Calculated properties

Calculations on gaseous ZnEt(OH) (name: ethyl(hydroxo)zinc) with ωB97M-V//ωB97X-D3(BJ) (remark: not checked against measurements) yield a vertical ionization potential of 10.01 eV and an AIE of 9.34 eV.